Calculated properties

Compound, System, Theory, Remark, Result
gaseous MnH(CO)5, name: pentacarbonylhydridomanganese, ωB97M-V without VV10//ωB97X-D3(BJ), not checked against measurements, mean static electronic polarizability volume α′ 15.2 Å^3
tetragonal HfO2 in P42/nmc with La at 3.12% and Al at 3.12% of the cation sites and O vacancies at 1.56% of the O sites for charge neutrality, "stress-free, one quasi-random Hf30LaAlO63 cell", r2SCAN+rVV10, "the tetragonal cell is distorted, and is tetragonal only on average", unit-cell volume per cation site 33.02 Å^3
Rh(Me-amd)(CO)2 adsorbed on Al/Rh-terminated RhAl(110), "Me-amd: N,N'-dimethylacetamidinate", r2SCAN+rVV10//rev-vdW-DF2, the same calculation in rev-vdW-DF2 missed its lab check on binding energies, harmonic free energy of adsorption at 10 Pa and 200 °C -1.82 eV; harmonic free energy of adsorption at 10 Pa and 300 °C -1.50 eV; harmonic free energy of adsorption at 10 Pa and 400 °C -1.17 eV
hydrogen at the (11-23)[1-100] symmetric tilt grain boundary in hcp ruthenium, one solute atom per 0.83 nm², DFT-PBEsol, only its sign in r2SCAN was checked against measurements, "change in Griffith work of interfacial separation per solute atom (Rice-Wang, negative if embrittling), solute at the energetically preferred site on either fracture surface -0.68 eV"
Al_5 cluster on the clean Ti-terminated TiN(111) surface, unreacted with the surface, DFT-PBEsol, "the same calculation in r2SCAN+rVV10 missed its lab check; includes a change of the slab's own moment; a larger cell may hold a lower, longer shape; the slab's magnetism may be an artefact", energy of the heaped or upright form less the flat-lying form 1.38 eV
clean Si(001)-2×1, "band of the Si-H stretch of SiH bonded to two Cl and Ge (one mode per cell) at the reacting site after the step SiH2Cl2(g) → SiHCl2* + H* (at the two atoms of one dimer (bare Ge and bare Ge)), 2.4 nm² cell", rev-vdW-DF2, not checked against measurements; the product may have lower forms, infrared intensity per cell for polarization perpendicular to the surface 0.2 km/mol
non-crystalline InGaZnO4 formed by cooling at 270 kelvin per picosecond, "In atom (with a share of the trapped electrons; neighbours O at 2.09, 2.23, 2.31 and 2.59 Å; nearest metal Zn at 2.50 Å; 4.33 Å from the defect) at interstitial H (charge -1; as a hydroxyl; nearest metals Ga at 2.5 Å, Zn at 2.6 Å, Ga at 2.6 Å, In at 2.8 Å and Ga at 3.0 Å)", DFT-r2SCAN, "a learned potential made the glass; metals trap two of the electrons, and in HSE06 such forms are almost never as stable as charge +1; includes a lasting rearrangement of the glass", change in s-orbital occupation in the atomic sphere relative to the same atom in the defect-free structure 0.25
MeCpH adsorbed on Ir(211), MeCpH: 1-methylcyclopentadiene, rev-vdW-DF2, -, closest C(ads)–Ir(surf) contact 2.15 angstrom; d_max(C-C) within the adsorbate 1.53 angstrom
gaseous Ga(hfac)3, hfac: hexafluoroacetylacetonato, PBE0-D3(BJ), -, shortest center-to-ligand Ga-O distance 1.950 angstrom; longest gallium-oxygen distance from centre to ligand 1.965 angstrom; intrinsic atomic orbital charge on the central Ga 1.20 e; Bader charge of the central Ga atom 2.10 e
gas-phase ion-pair formation e⁻ + BBr3(PMe3) → BBr3⁻ + PMe3⁺ + e⁻, -, r2SCAN-D4//ωB97X-D3(BJ), not checked against measurements, thermochemical onset at 0 K 8.02 eV
amorphous InGaZnO_x (In/Ga/Zn molar ratio 2/1/1), "In atom (neighbours O at 2.02, 2.11, 2.17, 2.17 and 2.39 Å; nearest metal In at 3.14 Å; 4.36 Å from the defect) at an O vacancy holding one H (charge 0; as H on metal; the missing O was bonded to 3 In and 1 Zn; nearest metals Ga at 1.7 Å, In at 1.8 Å, In at 2.3 Å, Zn at 2.9 Å and In at 3.6 Å)", LAK on r2SCAN geometries, not checked against measurements; a learned potential made the glass; the isotropic part lacks core polarization; this form is never the stable one in HSE06, isotropic hyperfine interaction with the indium-115 nucleus 100 MHz; A_min(¹¹⁵In) (hyperfine principal value of smallest magnitude) 98.0 MHz; ¹¹⁵In HFCC (intermediate-magnitude principal component) 98.0 MHz; strongest principal hyperfine coupling to the indium-115 nucleus 104 MHz
"Si-terminated CrB-type YSi(110) with a flat, clean surface", "cut with its top layer 0.60 Å above the next (Si) layer, primitive surface cell", DFT-r2SCAN, -, "outermost interlayer spacing change (+ expansion, − contraction) -14.5 %"